DFT results

Ti3O4F4 (Cmmm) by r2SCAN meta-GGA → mass per unit volume 3.26 g/cm³, decomposition energy (negative if stable) 60 meV atom⁻¹, E_coh 6.07 eV atom⁻¹
Pt4SiH2 (Cmmm, No. 65) by DFT (PBEsol) → mass per unit volume 16.54 g/cm³, density of states at the Fermi level 0.28 per eV per atom
LiScIn2Br6 (Fm-3m, No. 225) by r²SCAN+rVV10 → mass per unit volume 4.37 g/cm³, decomposition energy (negative if stable) 34 meV atom⁻¹, E_coh 3.39 eV atom⁻¹
Ni2Si3P5 (Imm2) by r2SCAN meta-GGA → mass per unit volume 3.49 g/cm³, decomposition energy (negative if stable) 47 meV atom⁻¹, E_coh 4.32 eV atom⁻¹, density of states at the Fermi level 0.33 per eV per atom
P4O9 (Pm) by r2SCAN meta-GGA → mass per unit volume 2.79 g/cm³, decomposition energy (negative if stable) 51 meV atom⁻¹, E_coh 5.01 eV atom⁻¹
MgGaI3 (R-3, No. 148) by optB86b-vdW → mass per unit volume 4.38 g/cm³, decomposition energy (negative if stable) 43 meV atom⁻¹
Ca2SbI (R-3m) by r²SCAN+rVV10 → mass per unit volume 4.00 g/cm³, decomposition energy (negative if stable) 14 meV atom⁻¹, E_coh 3.65 eV atom⁻¹
HgWO4 (C2/c) by r²SCAN+D4 → mass per unit volume 9.19 g/cm³, decomposition energy (negative if stable) 6 meV atom⁻¹; vs experiment: density = 9.212 g/cm³ (monoclinic)
Tl2Ti2O5 (C2/m, No. 12) by r2SCAN meta-GGA → mass per unit volume 6.65 g/cm³, decomposition energy (negative if stable) 38 meV atom⁻¹, E_coh 5.54 eV atom⁻¹
MgGaCl3 (R3m, No. 160) by r2SCAN meta-GGA → mass per unit volume 2.69 g/cm³, decomposition energy (negative if stable) 114 meV atom⁻¹, E_coh 3.24 eV atom⁻¹
Pb2GaNbO6 (Cmc21, No. 36) by r2SCAN meta-GGA → mass per unit volume 8.74 g/cm³, decomposition energy (negative if stable) 43 meV atom⁻¹, E_coh 5.24 eV atom⁻¹
Y2B2Cl (P63/mmc, No. 194) by r²SCAN+rVV10 → mass per unit volume 5.02 g/cm³, decomposition energy (negative if stable) 28 meV atom⁻¹, E_coh 5.67 eV atom⁻¹, density of states at the Fermi level 0.25 per eV per atom
ScIrPd2H2 (I4/mmm, No. 139) by DFT (PBEsol) → mass per unit volume 11.28 g/cm³, density of states at the Fermi level 0.23 per eV per atom
lithium aluminum oxide (Fmm2, No. 42) by r2SCAN meta-GGA → mass per unit volume 2.18 g/cm³, decomposition energy (negative if stable) 156 meV atom⁻¹; vs experiment: LiAlO2 (γ, P41212): density = 2.615 g/cm³
ordered Hf0.25Zr0.75 (Pm-3m, No. 221) by r²SCAN+rVV10 → mass per unit volume 8.21 g/cm³, E_coh 6.08 eV atom⁻¹, density of states at the Fermi level 1.391 per eV per atom
Li2HgBi (Fm-3m) by r²SCAN+rVV10 → mass per unit volume 8.75 g/cm³, decomposition energy (negative if stable) 7 meV atom⁻¹, E_coh 2.05 eV atom⁻¹, density of states at the Fermi level 0.23 per eV per atom
V2WRu2Si (P-3m1) by r2SCAN meta-GGA → mass per unit volume 10.71 g/cm³, E_coh 6.23 eV atom⁻¹, density of states at the Fermi level 0.215 per eV per atom
Rb2AgNbTe4 (Fddd, No. 70) by r²SCAN+rVV10 → mass per unit volume 4.90 g/cm³, decomposition energy (negative if stable) -11 meV atom⁻¹, E_coh 3.47 eV atom⁻¹
calcium hydroxychloride (P63mc, No. 186) by r²SCAN+rVV10 → mass per unit volume 2.46 g/cm³, decomposition energy (negative if stable) -65 meV atom⁻¹, E_coh 4.58 eV atom⁻¹
Tl3HgBr5 (P4/mmm, No. 123) by r²SCAN+rVV10 → mass per unit volume 7.30 g/cm³, decomposition energy (negative if stable) 28 meV atom⁻¹, E_coh 2.50 eV atom⁻¹
Sr2RhH5 (I4mm, No. 107) by r²SCAN+rVV10 → mass per unit volume 4.34 g/cm³, decomposition energy (negative if stable) -9 meV atom⁻¹, E_coh 3.35 eV atom⁻¹; vs experiment: Sr2RhH5 (fluorite-type metal lattice, Fm-3m): density = 4.2 g/cm³
Ca3(BH4)3As (P-43m, No. 215) by r2SCAN meta-GGA → mass per unit volume 1.91 g/cm³, decomposition energy (negative if stable) -15 meV atom⁻¹, E_coh 3.48 eV atom⁻¹
KNi2As2 (I4/mmm, No. 139) by r²SCAN+rVV10 → mass per unit volume 5.21 g/cm³, E_coh 3.80 eV atom⁻¹, density of states at the Fermi level 0.557 per eV per atom
Pd4H3 (R-3m) by r2SCAN meta-GGA → mass per unit volume 10.48 g/cm³, density of states at the Fermi level 0.241 per eV per atom